| Compound | System | Theory | Remark | Result |
|---|---|---|---|---|
| a-SiBCN containing 8 at.% H (Si28B24N54C8H10 cell) | reaction Si-N + NH3 → Si-NH2 + H-N of one molecule with one Si-N bond, attack at the Si of one SiN4 unit, on a typical 1.74 Å bond whose leaving N is linked to 1 B and 2 Si at 116° and 121° to it | r2SCAN+rVV10 | this method missed its lab check on reaction energies; the glass is a bond-switching model; other bonds change too; this glass's gap and easiest reactions may be those of defects; the attacked bond doesn't fully break | reaction energy (from the free gas and the empty glass, negative if favourable) 1.63 eV |
| W(110) whose terrace holds 8.0 F atoms per nm² | etch step *WOF3 + *F → WOF4(g) (the W is an adatom, and takes F from the terrace), in-plane supercell area: 1.13 nm2 | rev-vdW-DF2//r2SCAN+rVV10 | not checked against measurements | reaction energy (to the separated products) 3.05 eV; reaction energy (to the adsorbed products, before desorption) 0.88 eV; desorption energy of the gaseous product 2.17 eV |